Simulation summary

Q: What does PBEsol ΔSCF on r2SCAN+rVV10 geometries give for a surface Cu atom (bonded to 9 Cu, and to O of the adsorbate; 0.1 Å above the adsorbate-free surface's top heavy atom; one of 4 alike) beside intact adsorbed O2 on pristine Cu(111) (at a coverage of 1.14/nm²)?
A: The Cu 2p3/2 core-level binding energy (CLBE, Fermi-level reference, aligned to one measured peak) is 932.36 eV and the ΔBE(Cu 2p3/2) vs. the substrate peak is -0.45 eV.